{"compound": "PbHgS₂", "space_group": "R3m", "system": "at 4.5 GPa", "method": "r2SCAN+D3(BJ)", "lattice parameter along the a axis [Å]": 3.874, "unit-cell parameter c [Å]": 20.37, "ρ [g cm⁻³]": 8.880, "nearest-neighbor distance averaged over all atoms [Å]": 2.756, "shortest center-to-vertex distance in the S coordination polyhedron [Å]": 2.697, "longest center-to-vertex distance in the S coordination polyhedron [Å]": 2.915}